alpha-quartz GeO2 (P3121), interstitial Li | DD-RSH-CAM | Li–O nearest-neighbour bond length for charge +1: 1.95 Å | Li–O nearest-neighbour bond length for charge 0: 1.83 Å
cuprite copper(I) oxide, lithium dopant on a copper site | DD-RSH-CAM | Li–O nearest-neighbour bond length for charge 0: 1.77 Å | Li off-site displacement, q = 0: 0.01 Å
polar orthorhombic zirconium dioxide, lithium at an interstitial site | DFT-r2SCAN (remark: this charge state isn't settled) | Li–O nearest-neighbour bond length for charge -1: 1.81 Å
A-lanthana, lithium at an interstitial site | DFT-HSE06 | Li–O nearest-neighbour bond length for charge 0: 2.28 Å
alpha-aluminum oxide (R-3c), lithium dopant on an aluminum site | DFT-r2SCAN | Li–O nearest-neighbour bond length for charge -1: 1.83 Å | Li off-site displacement, q = -1: 0.26 Å
HZO (P-1), lithium at an interstitial site, chemically ordered alloy | DFT-r2SCAN | Li–O nearest-neighbour bond length for charge 0: 1.83 Å
bixbyite indium(III) oxide (Ia-3), lithium at an interstitial site | DD-RSH-CAM | Li–O nearest-neighbour bond length for charge +1: 1.82 Å
B-tantala, lithium dopant on a tantalum site | DFT-HSE06 (remark: this charge state isn't settled) | Li–O nearest-neighbour bond length for charge +2: 1.86 Å | Li off-site displacement, q = +2: 0.62 Å | Li–O nearest-neighbour bond length for charge +1: 1.82 Å | Li off-site displacement, q = +1: 0.69 Å | Li–O nearest-neighbour bond length for charge 0: 1.81 Å | Li off-site displacement, q = 0: 0.69 Å